Computed values

According to r2SCAN+rVV10, the OsSbS (001) surface in P2<sub>1</sub>/c, #14 has a surface energy of 1.59 J/m2.

At the r2SCAN level, Li<sub>2</sub>InAlTe<sub>4</sub> (lithium indium aluminum telluride) in I-4, #82 shows an electronic permittivity by r2SCAN of 6.02.

According to G0W0 with spin-orbit coupling, indium pyrosilicate in P2<sub>1</sub>/c, #14 has a calculated band gap of 5.74 eV.

At the r2SCAN+U level, beta′-lithium nickel phosphate shows a density of 3.99 g/cm³ and an energy above competing phases of -13 meV/atom.

At the PBEsol level, BaHo2NiO5 in Immm (temperature: 300) (remark: without scattering by spins) shows a lattice thermal conductivity in its best direction at 300 K by the Boltzmann equation in PBEsol of 3.80 W/(m K), a mean lattice thermal conductivity with one isotope of each element at 300 K by the Boltzmann equation in PBEsol of 2.96 W/(m K), a lattice thermal conductivity along a at 300 K by the Boltzmann equation in PBEsol of 3.80 W/(m K), a lattice thermal conductivity along b at 300 K by the Boltzmann equation in PBEsol of 2.74 W/(m K) and a lattice thermal conductivity along c at 300 K by the Boltzmann equation in PBEsol of 2.30 W/(m K).

At the r2SCAN+rVV10 level, YCuTe<sub>2</sub> (yttrium copper telluride) in P2/m, #10 shows a lattice thermal conductivity along a at 300 K by the Boltzmann equation in r2SCAN of 1.53 W/(m K), a lattice thermal conductivity along b at 300 K by the Boltzmann equation in r2SCAN of 3.00 W/(m K), a lattice thermal conductivity along c at 300 K by the Boltzmann equation in r2SCAN of 2.14 W/(m K), a free path beyond which half of the heat is carried at 300 K by the Boltzmann equation in r2SCAN of 43.1 nm, a mean lattice thermal conductivity with one isotope of each element at 300 K by the Boltzmann equation in r2SCAN of 2.23 W/(m K) and a share of the heat-carrying phonons' scattering that is by four-phonon collisions at 300 K by the Boltzmann equation in r2SCAN of 18.6 %.

According to PBEsol, with HSE06's band energies, ZnBeO<sub>2</sub> (zinc beryllium oxide) in I-42d, #122 has a weighted hole mobility, the mobility times the density-of-states mass to the power 3/2 of 40 cm²/(V s) and a hole mobility in the basal plane, where the crystal is tetragonal, trigonal or hexagonal of 13 cm²/(V s).

At the r2SCAN+rVV10 level, Na2PdH2 in I4/mmm shows a volume of 13.8 Å³/atom.

According to r2SCAN, a (001) slab of Ho<sub>2</sub>Ir<sub>2</sub>Si (holmium iridium silicide) in Immm, #71 has a surface energy of 1.19 J/m2.

At the r2SCAN level, the Pd-Zn compound Pd<sub>4</sub>Zn<sub>9</sub> in I-42m, #121 shows a ratio of the second-greatest to the greatest of the three principal plasma energies of 0.99, a share of sunlight that a flat surface absorbs of 30 %, a transmittance of daylight through a film 10 nm thick of 32 %, a plasmonic quality −ε1/ε2 at 532 nm of 0.299, a reflectance at 532 nm of 54 % and a contrast of the reflectance between polarisations at 532 nm of 4 points.

At the BSE on r2SCAN level, SrNb<sub>2</sub>O<sub>4</sub> (strontium niobium oxide) in Pbcm, #57 shows a linear dichroism of the O K edge of 1.39 Mb and a depth of the O K edge's first peak under the conduction band by the Bethe-Salpeter equation of 0.1 eV.

According to r2SCAN, AlSiP3 in Pnma has a density of 2.76 g/cm³, an energy above competing phases of 12 meV/atom and a cohesive energy of 4.06 eV/atom.

According to AMSET without the carriers' screening of phonons (r2SCAN's bands fitted to HSE06's, with spin-orbit coupling), Sr2P2Se6 in P21/c has a share of polar phonons in the pure crystal's scattering of holes at 600 K of 97 %, a ratio of the best axis's peak power factor with holes at 600 K by AMSET to the worst axis's at that doping of 2.7, a peak power factor with holes at 600 K by AMSET along the best axis of 3.1 μW/(cm K²), a conductivity with 10¹⁹ holes per cm³ at 600 K by AMSET of 2 S/cm and a mobility with 10¹⁹ holes per cm³ at 600 K by AMSET of 1 cm²/(V s).

At the phonons alone in r2SCAN, at 300 K level, the Sc-Pt-In compound Sc<sub>3</sub>Pt<sub>2</sub>In<sub>3</sub> in P-62m, #189 shows a mean free path of electrons at 300 K in r2SCAN of 5.5 nm.

At the r2SCAN level, SrCdS<sub>2</sub> (strontium cadmium sulfide) in Pnma, #62 shows a density of 4.47 g/cm³, an energy above competing phases of 51 meV/atom and a cohesive energy of 3.78 eV/atom.

According to r2SCAN, quaternary Heusler TiFeCoAl has an energy of formation of -0.47 eV/atom.

According to Boltzmann equation in the hybrid HSE06, with Ba's mass set to 87.6, double perovskite Ba<sub>2</sub>NiMoO<sub>6</sub> in Fm-3m, #225 (temperature: 300, mass of: Ba, mass: 87.6) (remark: without scattering by spins) has a lattice thermal conductivity along b at 300 K by the Boltzmann equation in HSE06, with one element's mass changed of 6.78 W/(m K) and a lattice thermal conductivity along c at 300 K by the Boltzmann equation in HSE06, with one element's mass changed of 6.78 W/(m K).

According to a model fitted to full electron-phonon transport (PBEsol, on bands fitted to HSE06's, with spin-orbit coupling), ZnIn<sub>2</sub>SnP<sub>4</sub> (zinc indium tin phosphide) in I-42m, #121 has a best power factor with holes, as a mean over directions, by a model fitted to full matrix elements of 27 μW/(cm K²).

At the isotropic Eliashberg theory in r2SCAN level, PdSb2 in Pa-3 shows a superconducting temperature by isotropic Eliashberg theory in r2SCAN of 0.0 K. When PdSb2 (Pa-3) is measured, the superconducting temperature is 1.25 K.

At the r2SCAN level, the (111) surface of Y4PdZn in F-43m shows a surface energy of 1.09 J/m2.

According to r2SCAN, a (131) slab of Sc-Co-Ga compound Sc<sub>3</sub>CoGa<sub>5</sub> in Amm2, #38 has a surface energy of 1.43 J/m2.

According to r2SCAN, the A15 V<sub>3</sub>As (111) surface has a work function of 3.93 eV.

According to r2SCAN+rVV10, ScInTe<sub>3</sub> (scandium indium telluride) in R3m, #160 has a density of 5.46 g/cm³, an energy above competing phases of 12 meV/atom and a cohesive energy of 3.79 eV/atom.

According to r2SCAN+rVV10, the Ca-Pd-In compound CaPdIn in Pnma, #62 has a width of the hyperbolic range of photon energy of 0.00 eV, a chroma C* of 2, a lightness L* of 79, a redness a* of 2, a yellowness b* of -1 and a least plasma energy over polarisations of 3.70 eV.